Computed values

- gas-phase dissociative ionization e⁻ + Ge(OH)(iPr-amd) → Ge(OH) + iPr-amd⁺ (rearranged) + 2 e⁻, iPr-amd: N,N'-diisopropylacetamidinato: r²SCAN-D4//ωB97X-D3(BJ) (remark: not checked against measurements) thermochemical threshold at 0 K 9.29 eV
- gas-phase dissociative ionization e⁻ + SnH3(NEt2) → SnH3⁺ + NEt2 + 2 e⁻: CCSD(T)//ωB97X-D3(BJ) (remark: not checked against measurements) thermochemical threshold at 0 K 10.24 eV
- process e⁻ + TaCl₄(Me-amd)(g) → TaCl₄(g) + Me-amd⁺(g, rearranged) + 2 e⁻, Me-amd: N,N'-dimethylacetamidinato: ωB97M-V//ωB97X-D3(BJ) (remark: not checked against measurements) thermochemical threshold at 0 K 12.18 eV
- gas-phase dissociative ionization e⁻ + CoCp(CO)(thf) → Co(CO)(thf) + Cp⁺ + 2 e⁻, thf: tetrahydrofuran: PBE0-D3(BJ)//ωB97X-D3(BJ) (remark: not checked against measurements; a ground state's spin is unsure) thermochemical threshold at 0 K 11.25 eV